Simulation summary

Calculations on O adatom on MnP-type RhSi(010), one per surface cell (slab cell with in-plane area A = 142 Å^2) with r²SCAN (remark: not checked against measurements) yield a k∥-conserving fraction of electron reflection of 0.73 and an interband reflection fraction for electrons of 0.46.
With r²SCAN, we obtain for face-centred cubic rhodium (110) surface carrying one fluorine adatom per surface cell (slab cell with in-plane area A = 123 Å^2) (remark: not checked against measurements) a k∥-conserving fraction of electron reflection of 0.87 and an interband reflection fraction for electrons of 0.29.
With r²SCAN, we obtain for CsCl-type RuSi(110) with one adsorbed F atom per cell (96 Å² surface cell) (remark: not checked against measurements; a wider cell would probably scatter more) a k∥-conserving fraction of electron reflection of 0.95 and an interband reflection fraction for electrons of 0.16.
Calculations on bcc W(110) roughened by a compact island of about half a monolayer of its own atoms (slab cell with in-plane area A = 114 Å^2) with r²SCAN (remark: not checked against measurements) yield a k∥-conserving fraction of electron reflection of 0.31 and an interband reflection fraction for electrons of 0.35.
With r²SCAN, we obtain for Si* on hcp Ru(112̄0), one adsorbate per cell (slab cell with in-plane area A = 80 Å^2) (remark: not checked against measurements) a k∥-conserving fraction of electron reflection of 0.65 and an interband reflection fraction for electrons of 0.49.